Simulation summary

Rb7Fe2O8 in P2_1/c, monoclinic was studied in r2SCAN+U, where its CBM effective mass equals 22.00 m₀.
La2YPd9 in P4/mmm, tetragonal was studied in r²SCAN (remark: metallic, and in good metals electrons carry most of the heat), where its Pugh's ratio B/G equals 2.48, its longitudinal sound velocity equals 4.34 km/s, its transverse elastic wave velocity v_t equals 2.22 km/s, its mean sound speed equals 2.49 km/s, its Debye temp. equals 282 K and its amorphous limit of the lattice thermal conductivity equals 0.71 W/(m K).
FrTl4F5 in C2/m, monoclinic was studied in r²SCAN, where its CBM effective mass equals 0.65 m₀.
Within r2SCAN+rVV10, MgSn5Te6 in C2/m, monoclinic is found to have a density-of-states mass of conduction electrons of 0.23 m₀, an effective conduction band density of states (300 K) of 2.8e+18 cm^-3, a gap to the next-higher conduction band of 0.85 eV, a hole effective mass of 0.10 m₀, a m*_DOS,h of 0.11 m₀ and an effective density of states at the valence band edge at 300 K of 9e+17 cm^-3.